First-principles data

We ran transition-state theory on r2SCAN+rVV10 on the reaction Cl* + H* → HCl(g) (recombinative desorption) at neighbouring atoms of two dimers in one row (Si-Cl and Sn-H) on otherwise hydrogen-covered silicon (001)-(2×1) surface (slab model with a 2.36 nm² lateral cell) (remark: this method missed its lab check on barriers; the products lie above the transition state; the saddle may be that of another motion) and found that its log k (base 10, s⁻¹), 400 °C is -2.5, its log k (base 10, s⁻¹), 600 °C is 1.4, its log k (base 10, s⁻¹), 800 °C is 3.9 and its log k (base 10, s⁻¹), 1000 °C is 5.6.

When the reaction Ru(C6H6)(chd) → C12H13Ru* + H* (by C-H scission; Ru(C6H6)(chd) = (benzene)(1,3-cyclohexadiene)ruthenium) at a full inhibitor layer of butanethiol (bound by BuSH → C4H9S* + ½ H2; 5.7 per nm²) on bare Ru(0001) (1.57 nm² cell, gas at 10 Pa) is calculated with transition-state theory on optB88-vdW//r2SCAN+rVV10 (remark: not checked against measurements; a surface atom is drawn up, over an unknown barrier; from a constrained structure, not a true saddle; with estimated vibrations), the log10 of the first-order rate constant for reaction of the adsorbed species, in s⁻¹, at 250 °C is -53.1.

We ran r2SCAN+rVV10 on a full inhibitor layer of trimethoxy(propyl)silane (bound by Si(nPr)(OMe)3 + H* → SiC5H13O2* + CH4O) on TiN(111) terminated by a full O overlayer where the next N plane would sit, with one H per three O (1.62 nm² periodic slab, molecular surface concentration 1.8 nm⁻²) and found that its Φ is 3.04 eV.

We ran detailed balance with unit sticking on r2SCAN+rVV10//rev-vdW-DF2 on Si2H6 adsorbed on Mo(111) (remark: the same calculation in rev-vdW-DF2 missed its lab check on binding energies; some starts fell apart, so it may be short-lived) and found that its lg(k_des/s⁻¹) at T = 200 °C is -7.7, its lg(k_des/s⁻¹) at T = 300 °C is -3.4 and its lg(k_des/s⁻¹) at T = 400 °C is -0.4.

We ran harmonic transition-state theory on rev-vdW-DF2 on the reaction Mo(N(CH3)2)2* → Mo(CH3NCH2)(N(CH3)2)* + H* on Si-terminated tetragonal MoSi2(112) (remark: this method missed its lab check on barriers; the barrier may be too low, as DFT didn't follow the whole path) and found that its base-10 logarithm of the forward reaction rate constant in s⁻¹ at 200 °C is 7.1, its base-10 logarithm of the forward reaction rate constant in s⁻¹ at 300 °C is 8.1, its base-10 logarithm of the forward reaction rate constant in s⁻¹ at 400 °C is 8.8 and its base-10 logarithm of the per-site reverse rate constant in s⁻¹ at 300 °C and unit coverages is 8.1.

When substitutional N at the O site in low-density amorphous InGaZnO4 (ρ = 5.53 g/cm³) (O site, original bond lengths 1.87 Å (Ga) and 2.11, 2.24, 2.42 Å (In)) is calculated with HISS (remark: a learned potential made the glass; not checked against measurements, and a related check on crystals missed; a single hole may be bound too weakly; one site in one model), the (0/−1) level's depth below the conduction band minimum is 1.40 eV and the (0/−1) level relative to the valence band maximum is 1.90 eV.

We ran r2SCAN on the fluorine-hydrogen pair (F_O–H_i) in ordered Hf0.5Zr0.5O2 in Pc (-2 charge state, polar o-phase, Hf and Zr ordered on alternate (001) planes, O site with O–Zr = 2.04–2.16 Å (×2) and O–Hf = 2.13 Å (×1)) and found that its Q_Zr (Bader, single atom at r = 1.8 Å from the defect centre) is 2.06 e, its Q_O (Bader, single atom at r = 2.2 Å from the defect centre) is -1.32 e, its Q_O (Bader, single atom at r = 2.5 Å from the defect centre) is -1.33 e, its Q_Zr (Bader, single atom at r = 2.6 Å from the defect centre) is 2.66 e, its Q_O (Bader, single atom at r = 2.6 Å from the defect centre) is -1.33 e and its Q_Hf (Bader, single atom at r = 2.7 Å from the defect centre) is 2.67 e.

When the bcc Mo(110) / Al2Mo-terminated R-3c Al5Mo(0001) junction (lowest layer listed first, 15 and 5 surface cells matched, strain within 2.7%, close-packed rows parallel) is calculated with r2SCAN (remark: an idealized interface), the Q_Bader/A of the lower Mo is -3.3 e/nm² and the net charge per unit area of the upper Al5Mo from Bader analysis is 3.3 e/nm².

When Mn at the Σ17 (410)[001] symmetric tilt grain boundary in fcc Cu (occupying Cu lattice sites, 3.79 solutes per nm²) is calculated with PBEsol + Landauer transport (remark: the same calculation in r2SCAN missed its lab check on pure metals' clean boundaries; the functionals differ widely on the added resistance; what a magnetic solute adds depends strongly on the functional; may not be converged), the specific resistance, ↑ spin channel only is 0.289 fΩ m² and the RA of the spin-down channel alone is 0.473 fΩ m².

When MoH(ads) + H(ads) → Mo(ads) + H2(ads) on Si-terminated Mo5Si3(110) is calculated with optB88-vdW//rev-vdW-DF2 (remark: the same calculation in rev-vdW-DF2 missed its lab check; only an estimate, as no saddle converged), the activation energy relative to the separately adsorbed reactants is 1.03 eV.

When InAuCa in Pnma (r2SCAN-optimized geometry with lattice parameters b < a < c) is calculated with r2SCAN + SOC + Boltzmann transport with a constant mean free path (remark: the same calculation in r2SCAN missed its lab check), the Hall carrier density at 295 K from the absolute value of the average Hall coefficient is 1.49 ×10²² cm⁻³ and the Hall mobility at 295 K divided by the mean free path in nm is 1.82 cm²/Vs.

We ran r2SCAN+rVV10 on rescaled rev-vdW-DF2 geometries on the C_Al defect 4.3 Å beneath the Al/Rh-terminated (110) surface of RhAl (C does not stay on-site when relaxed) (remark: the same calculation in rev-vdW-DF2 missed its lab check on pure metals) and found that its substitution energy E_subst with CH4 gas minus 2 H2 as the C source and solid Al as the Al sink is 6.87 eV.

When the hydrogen interstitial (H_i) in the vicinity of the SiO2–4H-SiC(1-100) interface (2.9 Å into the 4H-SiC from interface 1, bonded to 1 C + 1 Si at charge +1, bonded to 3 Si at charge -1) is calculated with HISS (remark: one site in one model; shallow levels aren't counted; its depth differs with its charge), the thermodynamically stable charge state with EF at the 4H-SiC valence band maximum is 1 e and the thermodynamically stable charge state with the Fermi level at the 4H-SiC CBM is -1 e.

We ran r2SCAN on a Ga atom (bonded to 4 O; 3.80 Å from the defect) at an O vacancy holding two H (charge +2; as one H on metal and a hydroxyl; the missing O was bonded to 3 In and 1 Zn; nearest metals Zn at 1.8 Å, In at 2.1 Å, In at 2.4 Å, In at 2.4 Å and Ga at 3.8 Å) in amorphous InGaZnO_x (In/Ga/Zn molar ratio 2/1/1) (remark: not checked against measurements; a learned potential made the glass; without the cell's charged background, about 0.2 eV higher per unit of positive charge; with the core hole its sign may differ) and found that its initial-state contribution to the Ga 1s binding energy shift from the average over Ga atoms in the defect-free film is 0.29 eV and its Ga 1s BE shift (initial state only, same atom, defective minus pristine) is 0.24 eV.

When the gas-phase dissociative ionization e⁻ + BiOCl → BiCl + O⁺ + 2 e⁻ is calculated with CCSD(T)//ωB97X-D3(BJ) (remark: not checked against measurements), the 0 K thermochemical threshold energy is 17.01 eV.

We ran r2SCAN-D4/SMD//B3LYP-D4 on Al–O bond cleavage by HF in the aluminum silicate cluster model Al(OH)2(H2O)-OSi(OH)3 in aqueous solution (3 additional explicit H₂O, etchant at 1 mol L⁻¹, path starting with binding of the new group at the metal center) (remark: this method missed its lab check; the change with temperature is unreliable; the metal has fewer neighbors than in many solids, so may react far more easily than its film; the metal may hold too few waters; ωB97M-V's barriers on metals are below measured ones; forms with a further bridge, which can be much lower, were left out) and found that its log10(k_Eyring/s⁻¹) per bond at 80 °C with 1 mol/L etchant is 6.4.

When rocksalt tin monoarsenide ((110)-oriented single crystal, current in the (110) plane at 90° to [1-10], completely diffuse boundary scattering at the surfaces) is calculated with r2SCAN + a Boltzmann size-effect model (remark: not checked against measurements; its bulk resistivity comes from a calculation that missed its lab check; the phonons aren't converged), the resistivity at 295 K for a film thickness of 5 nm is 15.1 micro-ohm cm, the resistivity at 295 K for a film thickness of 10 nm is 12.3 micro-ohm cm and the resistivity at 295 K for a film thickness of 20 nm is 10.8 micro-ohm cm.

When Ge–H cleavage of GeH(GeH3)F-H by OH⁻ (germanium cluster model, aqueous) (3 additional explicit H₂O, etchant at 1 mol L⁻¹, alternative pathway (associative) rather than the lowest found) is calculated with r2SCAN-D4/SMD//B3LYP-D4 (remark: this method missed its lab check; rough, as a constrained structure stands in for a saddle; ωB97M-V's barriers for Ge and SiGe are far above those from measured etch rates), the Gibbs free energy of activation ΔG‡ at 25 °C for the greatest climb from the reactants or any previously reached minimum is 84.6 kJ/mol.

We ran RPBE on rescaled rev-vdW-DF2 geometries on Br in place of one Si atom 5.4 Å below the Sc-terminated ScSi(010) surface (axes c < a < b) (remark: the same calculation in rev-vdW-DF2 missed its lab check on pure metals) and found that its formation energy of substitutional Br on the Si site relative to HBr(g) − 1/2 H2(g) and Si(s) is 1.98 eV.

We ran rev-vdW-DF2 on S-site Br in free-standing 2H-WS2 single layer (remark: such values missed their lab check) and found that its (+1/0) level relative to the valence band maximum is 1.18 eV, its (+1/0) level's depth below the conduction band minimum is 0.68 eV, its charge-state transition energy E(+1/0) on the absolute vacuum scale is -4.75 eV, its (0/−1) level relative to the valence band maximum is 1.88 eV, its (0/−1) level's depth below the conduction band minimum is -0.01 eV and its charge-state transition energy E(0/-1) on the absolute vacuum scale is -4.05 eV.

We ran r2SCAN+rVV10 on (cyclopentadienyl)trimethoxohafnium adsorbed on wz-CoO(0001) with 5.7 bridging OH nm⁻², as a model of the native oxide on cobalt (1.40 nm² of surface per supercell) (remark: includes a rearrangement of the surface) and found that its closest approach of the molecule's Hf to any surface O atom is 1.92 angstrom, its closest approach of the molecule's O to any surface Co atom is 2.01 angstrom, its Δd_max(Hf–O)/d0 upon adsorption is 17 % and its net QTAIM (Bader) charge of the adsorbed species is -0.11 e.

When a Se vacancy near the interface of amorphous HfO2 on monolayer WSe2 (1.6 Å into the monolayer WSe2 from interface 2, at a site bonded to 3 W) is calculated with HSE06+D3(BJ) (remark: one site in one model; this method missed its lab check), the vertical level above valence band of monolayer WSe2 (charge 0 to -1) is 1.48 eV, the lattice relaxation energy following the vertical 0 → -1 transition is 0.27 eV, the vertical level above valence band of monolayer WSe2 (charge -1 to 0) is 0.94 eV, the lattice relaxation energy following the vertical -1 → 0 transition is 0.26 eV and the mass-weighted distortion ΔQ (0/-1) is 3.0 amu^½ Å.

We ran RPBE on r2SCAN+rVV10 geometries on K adatom on a free-standing GaS monolayer containing a single top-layer S vacancy (remark: the same calculation in r2SCAN+rVV10 missed its lab check) and found that its depth of the deepest binding site below the free-atom energy (positive if bound) is 1.76 eV and its energy at the global minimum site vs. adatom on the pristine sheet is -0.96 eV.

When an isolated neutral B–Mg atom pair (zero of energy at infinitely separated atoms, lowest electronic state obtained) is calculated with scalar-relativistic ωB97M-V (remark: not checked against measurements), the pair potential V(r) at r = 2.2 Å is -0.237 eV.

When Mo50Al50 in amorphous form (melt-quenched, static structure) is calculated with PBEsol + Kubo-Greenwood (remark: the same calculation in r2SCAN missed its lab check on glasses; a learned potential made the glass), the residual electrical resistivity is 181 micro-ohm cm.

When an In atom (bonded to 5 O at 1.99 to 2.34 Å) in amorphous In2O3 (defect-free, quenched sample 3) is calculated with HSE06 on r2SCAN geometries (remark: such values missed their lab check, which had only other elements; a learned potential made the glass), the ¹¹⁵In NQCC (C_Q) is -345 MHz.

When SiH3SiH2SiH2(ads) → SiH2SiH2(ads) + SiH3(ads) on NbSi2(10-12) with Si termination is calculated with rev-vdW-DF2 (remark: not checked against measurements; an adsorbate has partly split), the energy of reaction with all species adsorbed separately is -0.83 eV.

When a lithium dopant on a magnesium site (Li_Mg) in B1 magnesia (charge state -1, free-carrier scattering neglected, defect concentration 1 × 10²⁰ cm⁻³) is calculated with PBEsol (partly with r2SCAN force constants) + T-matrix and Boltzmann transport (remark: the same calculation in r2SCAN missed its lab check on dopants that give free carriers; the defect's scattering is probably a little low), the κph at T = 200 K is 77.2 W/m·K, the κph at T = 400 K is 36.0 W/m·K and the κph at T = 600 K is 22.8 W/m·K.

When the gas-phase dissociative ionization e⁻ + InF3(OMe2) → InF3⁺ + Me2O + 2 e⁻ is calculated with B2GP-PLYP-D3(BJ)//ωB97X-D3(BJ) (remark: not checked against measurements), the 0 K thermochemical threshold energy is 14.40 eV.

We ran r2SCAN+rVV10 on wurtzite-type AlN with scandium substituted on 45.8% of the cation sites (unstressed single-domain crystal, disorder represented by a single Al26Sc22N48 quasirandom cell) and found that its 31 component of the piezoelectric stress tensor e is -0.85 C/m², its 15 component of the piezoelectric stress tensor e is -0.17 C/m² and its e31,f piezoelectric coefficient of a substrate-clamped film is -4.21 C/m².

When N substituting for O in a stack of amorphous Al2O3 sandwiched between TaN(001) electrodes, with 4.8 nm⁻² of excess O (2.1 Å from the outermost atomic plane of the electrode at interface 1, coordinated by 2 Al and 1 Ta, 8.0×10¹³ cm⁻²) is calculated with HSE06 (remark: one site in one model; only its sign was checked against measurements), the change in n-type Schottky barrier height, ΔSBH_n (positive with rising EWF) is 0.05 eV.

We ran r2SCAN+rVV10//rev-vdW-DF2 on surface-bound HCl on aluminum-terminated Al3Ti(110) (remark: the same calculation in rev-vdW-DF2 missed its lab check) and found that its adsorption energy E_ads (negative = bound) is -0.24 eV.